{"compound": "amorphous InGaZnO4 (a-InGaZnO4)", "system": "Zn atom (bonded to 4 O; to 5 O without the defect; 2.53 Å from the defect) at an O vacancy holding one H (charge +1; as H on metal; the missing O was bonded to 1 In, 1 Ga and 1 Zn; nearest metals Ga at 2.0 Å, In at 2.3 Å, Zn at 2.5 Å, Ga at 2.8 Å and Ga at 3.2 Å)", "method": "LAK on r2SCAN geometries", "remark": "such values missed their lab check; a learned potential made the glass", "QCC C_Q for Zn-67 [MHz]": 47.1}